DFT results

1. FeC6Sn2N6 in P-3, sheet, 2 layers: DFT-LDA electron effective mass 2.37 electron masses
2. CuAl2AsSe2 in I-4m2: r²SCAN electron effective mass 0.21 electron masses